Calculations on a 6-atom Sb cluster on bare InP(110) (unreacted with the surface) with rev-vdW-DF2 (remark: the same calculation in r2SCAN+rVV10 missed its lab check) yield an energy of the heaped or upright form less the flat-lying form of -0.45 eV.
Calculations on the reaction Rh(CH2CHCHCH2)(Cp)* → Rh(Cp)* + CH2CHCHCH2* on Rh(111) precovered with 10.2 O per nm² (lateral cell area: 1.57 nm²) with rev-vdW-DF2 (remark: this method missed its lab check on clean surfaces' barriers; DFT didn't follow the whole path; the clean surface's value is doubtful; it binds differently on the clean surface) yield an energy of the transition state less that on the clean surface, both relative to the gas of 1.73 eV.
Calculations on H_i near the Si3N4/Al0.25Ga0.75N interface, both polar faces of Al0.25Ga0.75N (5.7 Å into the amorphous Si3N4 from interface 2, the N face, (000-1), of Al0.25Ga0.75N against Si3N4, bonded to 1 N at charge +1, bonded to 1 Si at charge -1, Fermi level at the VBM of Al0.25Ga0.75N, against H2 molecules) with HSE06 hybrid DFT (remark: one site in one model; not checked against measurements) yield a formation energy (charge +1) of -2.32 eV.
Calculations on the band of the skeletal bend at CH bonded to two C and Ru (mixed with the Ru-C stretch of CH bonded to two C and Ru; the lower in wavenumber of 2 such; one mode per cell) at the reacting site after the step C5H5* → C5H4* + H* (earlier: Cp is adsorbed alone) on bare Ru(0001) (1.0 nm² cell) with DFT (PBEsol) (remark: such values missed their lab check in r2SCAN+rVV10; the product may have lower forms) yield a harmonic wavenumber of 618 cm-1.